DFT-PBEsol run on half-Heusler ErPtBi, under biaxial strain of +1% in the (001) plane finished: ⟨vF⟩ = 0.704 10⁵ m/s, spin polarization around the Fermi energy = -90.43 %, maximum local spin moment = 2.626 μB, mean in-plane stress σ∥ (positive = tensile) = 1.451 GPa
MS1 run on TiZr in P2_1/m, monoclinic, lattice parameters set to TiTa values (remark: doubtful) finished: ⟨vF⟩ = 2.588 10⁵ m/s
DFT-PBEsol run on Sc2AuIn in P4/mmm, tetragonal, at 1 GPa (remark: doubtful) finished: ⟨vF⟩ = 3.185 10⁵ m/s
DFT (LDA) run on Ir2InSn in P4/mmm (remark: doubtful) finished: ⟨vF⟩ = 8.789 10⁵ m/s
DFT (LDA) run on Zr2AuCu in P4/mmm finished: ⟨vF⟩ = 2.539 10⁵ m/s
HISS run on BaSrPt in I4mm (remark: doubtful) finished: ⟨vF⟩ = 3.681 10⁵ m/s
WC run on SrPb2Bi in P4/mmm, tetragonal (remark: doubtful) finished: ⟨vF⟩ = 6.292 10⁵ m/s
SCAN run on Ba2AuCu in Fm-3m, cubic (remark: doubtful) finished: ⟨vF⟩ = 4.833 10⁵ m/s
DFT (r2SCAN) run on WTi in Fd-3m, cubic (remark: doubtful) finished: ⟨vF⟩ = 4.243 10⁵ m/s
hybrid DFT (HSE06) run on Ti3Ge in Pm-3m, cubic (remark: doubtful) finished: ⟨vF⟩ = 2.931 10⁵ m/s
WC run on PtCd3 in P4/mmm, tetragonal, lattice parameters set to PtAu3 values (remark: doubtful) finished: ⟨vF⟩ = 8.689 10⁵ m/s
DFT-PBEsol run on AgIn2Sn in P4mm, tetragonal (remark: doubtful) finished: ⟨vF⟩ = 8.666 10⁵ m/s
DFT-PBEsol run on L12 TiPt3 in Pm-3m finished: ⟨vF⟩ = 2.447 10⁵ m/s, ħω_p (directional average) = 2.550 eV, directionally averaged resistivity–mean free path product = 33.98 10⁻¹⁶ Ω m²
DFT-PBEsol run on AgSn3 in P4/mmm, tetragonal (remark: doubtful) finished: ⟨vF⟩ = 10.19 10⁵ m/s, C11 = 86.59 GPa, C12 = 45.48 GPa, C33 = 56.27 GPa, C44 = 10.67 GPa, ħω_p,ab = 8.728 eV
DFT-PBEsol run on Ti2CS in R3m, rhombohedral, lattice parameters set to Hf2CS values finished: ⟨vF⟩ = 2.774 10⁵ m/s, ħω_p (directional average) = 1.562 eV, ħω_p,ab = 1.723 eV, ωp ∥ c = 1.175 eV, directionally averaged resistivity–mean free path product = 57.97 10⁻¹⁶ Ω m², in-plane ρλ product = 48.24 10⁻¹⁶ Ω m²
DFT (r2SCAN) run on Ba2CoGa in R3m, rhombohedral, +1% [11-20] uniaxial strain, lateral dimensions fixed (remark: doubtful) finished: ⟨vF⟩ = 1.924 10⁵ m/s